We ran GGA-PBEsol on CaSbO2Cl [P21/m] and found that its hole effective mass m_h* harmonically averaged over directions is 1.140 m_e, its modulus of rigidity (Hill average) is 22.16 GPa, its polycrystalline Young's modulus (Hill) is 57.70 GPa, its Poisson's ratio ν_H in the Hill approximation is 0.302 and its aggregate compressional wave velocity V_P is 4.373 km s⁻¹.
We ran r²SCAN on monoclinic Rb2PdSeS [C2/m] (remark: doubtful) and found that its hole effective mass m_h* harmonically averaged over directions is 1.738 m_e.
When CaHgCl2 [R-3m] is calculated with r²SCAN, the hole effective mass m_h* harmonically averaged over directions is 1.335 m_e.
When triclinic Ba2Ga2TaNbO10 [P-1] is calculated with HLE16, the hole effective mass m_h* harmonically averaged over directions is 3.270 m_e.
When rhombohedral Ba3La2Y2O9 [R3] is calculated with GGA-PBEsol, the hole effective mass m_h* harmonically averaged over directions is 1.289 m_e, the modulus of rigidity (Hill average) is 40.54 GPa, the polycrystalline Young's modulus (Hill) is 107.2 GPa, the elastic stiffness constant C11 is 159.8 GPa, the elastic stiffness constant C12 is 82.05 GPa and the elastic stiffness constant C13 is 58.83 GPa.
We ran DFT-LDA on monoclinic BaMoO4 [P2_1/m] (remark: doubtful) and found that its hole effective mass m_h* harmonically averaged over directions is 2.710 m_e.
We ran vdW-DF2 on monoclinic CaAuO2 [C2/m] and found that its hole effective mass m_h* harmonically averaged over directions is 0.469 m_e.
When trigonal CdZn3S3Se [P3m1] is calculated with r²SCAN, the hole effective mass m_h* harmonically averaged over directions is 0.401 m_e.
We ran DFT-LDA on orthorhombic Mg2Cd2HgTe5 [Imm2] and found that its hole effective mass m_h* harmonically averaged over directions is 0.197 m_e.
When BaAsBS4 [C2/m] is calculated with GGA-PBEsol, the hole effective mass m_h* harmonically averaged over directions is 1.264 m_e, the modulus of rigidity (Hill average) is 8.39 GPa, the polycrystalline Young's modulus (Hill) is 22.65 GPa, the Poisson's ratio ν_H in the Hill approximation is 0.349 and the aggregate compressional wave velocity V_P is 3.259 km s⁻¹.
When orthorhombic In2TiO5 [Cmcm] is calculated with GGA-PBEsol, the hole effective mass m_h* harmonically averaged over directions is 1.475 m_e, the modulus of rigidity (Hill average) is 51.20 GPa, the polycrystalline Young's modulus (Hill) is 139.0 GPa, the Poisson's ratio ν_H in the Hill approximation is 0.357 and the aggregate compressional wave velocity V_P is 6.437 km s⁻¹.
We ran r²SCAN on monoclinic Li2ThBr2I4 [C2/m] (remark: doubtful) and found that its hole effective mass m_h* harmonically averaged over directions is 1.548 m_e.